First-principles data

1. beta-InSe, Ir-on-Se substitution, 1 in every 16 substituted: LDA (remark: doubtful: it includes the strain energy of another functional's geometry) substitution energy E_sub 3.80 eV
2. theta-Al2O3(001) surface, 10.9 Å thick film: r²SCAN E_surf 1.74 J/m²; vs experiment: Al2O3 (phase not stated): mean surface energy = 0.905 J/m² (polycrystal)
3. 3C-GaP, Co-on-Ga substitution, 1 in every 27 substituted: r²SCAN theoretical largest eigenvalue gap in the neighborhood of the Fermi level 0.531 eV, theoretical energy gap between occupied and unoccupied states 0.000 eV; vs experiment: undoped GaP (zinc blende, F-43m): band gap = 2.26 eV (indirect)
4. Rb2SrCdAs2 in P-4m2, neutral Cd antisite on the Sr site, 24-atom simulation cell, with respect to the elemental phases: MS1 (remark: doubtful: it includes the strain energy of another functional's geometry) formation energy E_f 1.55 eV
5. Ge7S2Te5 in Cm, Se-on-Te substitution (site 3 of 5), 1 in every 15 substituted: HSE06 substitution energy E_sub -0.22 eV
6. RhPoBr in C2/m: PET-MAD-S 1.6+D3(BJ) (machine-learned potential) lowest optical phonon frequency at Γ (imaginary shown as negative) 61.07 1/cm
7. HfBr2I2 in P2/c, neutral Br vacancy, 30-atom cell: HLE17 net μ_spin per cell 1.004 μB, largest local spin magnetic moment μ_spin 0.462 μB
8. CsLaTe2(11-20) surface in R3m, 4.7 Å thick film: SG4 (remark: doubtful: it includes the strain energy of another functional's geometry) E_surf 0.31 J/m²
9. ordered Hg0.75Zn0.25Se0.5Te0.5(11-20) surface in R3m, 8.8 Å thick film: HSE06 ionization potential 5.64 eV
10. Zn2InAl2, (100) film, ≈10-Å-thick layer with the outermost In substituted by Mg, indices in the ordered crystal's lattice basis: HISS (remark: doubtful) N(E) within ~0.2 eV of EF 0.367 states/eV per atom
11. SrTiF5 in C2/c, neutral vacant Ti site, supercell of 28 atoms: PBEsol net μ_spin per cell 0.000 μB, largest local spin magnetic moment μ_spin 0.000 μB
12. Zr3Ti2N5 in Immm, (010) surface, 8.9 Å film: r²SCAN N(E) within ~0.2 eV of EF 0.478 states/eV per atom
13. CuCd2GaTe4 in I-42m, neutral vacant Cd site, 32-atom simulation cell, with respect to the elemental phases: PBEsol formation energy E_f 1.70 eV
14. ordered Al0.25Ga0.75GeSe in Pm: HSE06+D3(BJ) (remark: doubtful: it includes the strain energy of another functional's geometry) GaGeSe–AlGeSe mixing energy (R-3m endmembers as reference) -1.576 meV atom⁻¹
15. CrRh7 in Fm-3m, neutral vacant Cr site, supercell of 32 atoms: optPBE-vdW N(E) within ~0.4 eV of EF 1.201 states/eV per atom, spin polarization around the Fermi energy 13.40 %, largest local spin magnetic moment μ_spin 2.130 μB
16. V7Cr in I4/mmm: OFR2 N(E) within ~0.2 eV of EF 1.627 states/eV per atom